Computed values

crystal; space group; case; theory; remark; result; observed
ZrVPt6; P4/mmm; neutral antisite Pt on the Zr sublattice (Pt(Zr)), 32-atom supercell, elemental reference states; r²SCAN; -; formation energy 4.30 eV; -
Ca2GdO3; C2/m; Ta substituting for Ca (Ta(Ca)), 1 out of 8; HSE06; doubtful; ΔE_sub 3.88 eV; -
SrRhNiGa2; I-4m2; (100) face, d_slab = 8.2 Å; PET-OMat-S (machine-learned potential); -; γ_surf 1.00 J m-2; -
Pb3SnSe4; I4/mmm; (100) surface, 15.2 Å film; LDA; -; conduction band minimum below the vacuum level 4.15 eV; -
Zr2PtGe2; P4/mbm; neutral Pt vacancy, 30-atom cell, from the pure elements; revTPSS; doubtful: it includes the strain energy of another functional's geometry; formation energy 2.66 eV; -
CaCl2-type platinum dioxide; -; -; PBEsol; -; formation energy per atom -0.61 eV per atom; PtO2 (phase not stated): formation enthalpy = -133.3 kJ/mol
La8AgCu2; C2/m; (110) face, d_slab = 9.9 Å; HSE06; -; calculated band gap Eg 0.00 eV; -
Sn; P43212; -; r2SCAN+rVV10; -; median optical transition energy 1.801 eV; -
KMnSbI6; P312; (11-20) face, d_slab = 15.1 Å; LDA; -; maximum local spin moment 4.726 Bohr magnetons; -
Hg7ZnTe8; Amm2; Al substituting for Hg (Al(Hg)) (site 2 of 4), 1 out of 14; r²SCAN; -; ΔE_sub -0.19 eV; -
PdAu7; Fm-3m; -; WC; -; formation energy per atom -0.04 eV per atom; -
RhCr3S6; R-3; Sn substituting for Cr (Sn(Cr)) (site 2 of 2), 1 out of 9; OFR2; doubtful: it includes the strain energy of another functional's geometry; ΔE_sub 1.91 eV; -
Mg3Sc4Hf; P4/mmm; (110) face, d_slab = 11.4 Å; r2SCAN+SOC; -; DOS near EF (about ±0.2 eV) 1.216 states/eV per atom; -
CsK2Cl3; Immm; (010) face, d_slab = 6.6 Å; vdW-DF-C09; -; calculated Eg^dir 5.263 eV; -
BaTa2As2O11; R-3m; Ge substituting for As (Ge(As)), 25% Ge substitution; PBEsol; -; total magnetic moment per cell 1 Bohr magnetons; -
Cs2MgCdSb2; P-4m2; -; HSE06; -; calculated band gap Eg 0.71 eV; -
lithium niobate-type zinc metagermanate; -; B substituting for Ge (B(Ge)), 1 out of 8; TM; doubtful: it includes the strain energy of another functional's geometry; ΔE_sub 1.28 eV; -
Hf3ZrTaS6Se4; Cm; -; HLE17; -; calculated band gap Eg 0.00 eV; -
SrPt2In2; P2_1/m; -; SevenNet-l3i5 (machine-learned potential); -; compression modulus 72 GPa; -
Nb2PdS6; C2/m; -; rVV10; -; atomic volume 20.0 Å³/atom; -
Rb2ZrBr6; I4/m; -; GW (G0W0 from r2SCAN); -; "calculated width of the largest electronic gap close to EF 5.083 eV; calculated ε(lowest unoccupied) − ε(highest occupied) 5.083 eV"; -
Ru3Co3Ni2Al4; P2/m; (100) surface, 6.1 Å film; HSE06; -; calculated band gap Eg 0.00 eV; -
MgLa2; Cmcm; (001) face, d_slab = 11.4 Å; vdW-DF; doubtful: the cells may differ in a second way, such as a distortion that only some of them made, so their differences needn't come from the stated change; work function φ 2.38 eV; -
Sr2AlNbO6; Fm-3m; Na substituting for Al, 1 in 4; r²SCAN; -; ΔE_sub 9.34 eV; -